With HSE, we obtain for Ba₃BiAs₄ (Immm, no. 71) (+2.25% strain along [001], no Poisson relaxation) a strain energy of 3.441 meV/atom and a σ (uniaxial, tension positive) of 1.461 GPa. With MACE-MPA-0 (machine-learned potential), we obtain for Co₄FePtNi₁₂ (P1̄, no. 2) (+1% uniaxial deformation along [100]) a strain energy of 0.955 meV/atom and a σ (uniaxial, tension positive) of 2.698 GPa.